First-principles data

At the rev-vdW-DF2 level, the band of the umbrella of CH3 bonded to C (3 modes per cell) at the reacting site after the step Si-H* + Hf(NEtMe)4 → Si-Hf(NEtMe)3* + HNEtMe on Si(100)-(2×1), with one H on each dimer atom (1.2 nm² cell) (remark: the product may have lower forms) shows a mean harmonic wavenumber weighted by IR intensity of 1347 cm^-1.

According to r²SCAN+rVV10, the band of the rock of CH3 bonded to C (mixed with the rock of CH2 bonded to C and N; the 3rd highest in wavenumber of 3 such; one mode per cell) at the reacting site after the step O-H* + Hf(NEtMe)4 → O-Hf(NEtMe)3* + HNEtMe on α-cristobalite SiO2(101) with 4.9 single silanols per nm² (1.6 nm² cell) (remark: such values missed their lab check in r2SCAN+rVV10; the product may have lower forms) has a harmonic normal-mode frequency of 795 cm^-1 and a harmonic wavenumber with deuterium substituted for hydrogen of 588 cm^-1.

At the PBEsol level, the band of the torsion of OH bonded to Hf (mixed with the bend of OH bonded to Hf; 2 modes per cell) at the reacting site after the step Mo(CO)6 → Mo(CO)5* + CO on hydroxylated m-HfO2(-111) with 2.3 terminal and 2.3 bridging OH groups per nm² (lateral cell size 1.3 nm²) (remark: such values missed their lab check in r2SCAN+rVV10; the product may have lower forms; less sure, as it couples to atoms that were held) shows a mean harmonic wavenumber weighted by IR intensity of 558 cm^-1.

At the PBEsol level, the band of the rock of CH3 bonded to C (mixed with the C-C stretch of CH3 bonded to C; the 3rd highest in wavenumber of 4 such; 5 modes per cell) at the reacting site after the step Hf(NEtMe)4 → Hf(NEtMe)3* + NEtMe* on clean β-Si3N4(0001) surface (lateral cell size 1.5 nm²) (remark: such values missed their lab check in r2SCAN+rVV10; the product may have lower forms) shows a mean harmonic wavenumber weighted by IR intensity of 1019 cm^-1.

According to HSE06 at r²SCAN's lattice, interstitial H in zinc-blende CdTe in F-43m (charge -1, C2v symmetry, local vibrational mode: the highest of 3, an asymmetric Cd-H-Cd stretch) has a harmonic wavenumber for a supercell of 64 lattice sites with single-k-point sampling of 1134 cm^-1.

At the r²SCAN+rVV10 level, a loss peak (mostly the O-H stretch of hydrogen-bonded OH bonded to two Al and Hf; the higher in wavenumber of 2 such) in the infrared difference spectrum (after less before, reacting groups only, field normal to the surface, 20 cm-1 line width) of the step O-H* + O-HfCl3* → (O)2HfCl2* + HCl (earlier: HfCl4 binds at O-H and loses Cl as HCl) on hydroxylated α-Al2O3(0001), with 15.3 bridging OH per nm² (1.4 nm² cell) (remark: such values missed their lab check in r2SCAN+rVV10; the product may have lower forms) shows a harmonic normal-mode frequency of 3402 cm^-1.

According to rev-vdW-DF2, the band of the wag of CH2 bonded to C and N (mixed with the umbrella of CH3 bonded to C; 3 modes per cell) at the reacting site after the step O-H* + Hf(NEtMe)4 → O-Hf(NEtMe)3* + HNEtMe on (2×1)-reconstructed Ge(100) surface with each dimer capped by one OH and one H and all OH on the same side of the row (lateral cell size 1.3 nm²) (remark: the product may have lower forms) has a mean harmonic wavenumber weighted by IR intensity of 1335 cm^-1.

At the HSE06 at r²SCAN's lattice level, a N interstitial adjacent to a N interstitial in 4H-silicon carbide in P63mc (4H polytype, charge 0, C1 symmetry, local vibrational mode: the 3rd highest of 5 found about its light atoms) shows a mode frequency (harmonic) of 1109 cm^-1.